DFT results

Formula	Symmetry	Case	Theory	Shortest N–In interatomic distance [angstrom]	k_stretch(N–In) for the nearest In [eV/Å²]	2nd shortest N-In interatomic distance around N [angstrom]	N–In stretching force constant for the 2nd nearest In atom [eV/Å²]	Separation between nitrogen and its 3rd closest neighbouring indium atom [angstrom]	Spring constant for stretching between nitrogen and the 3rd closest indium atom [eV/Å²]
bixbyite diindium trioxide	Ia-3, #206	N replacing O (NO), neutral charge state with 1 unpaired electron	hybrid DFT (HSE06)	2.13	8.7	2.19	6.7	2.19	6.2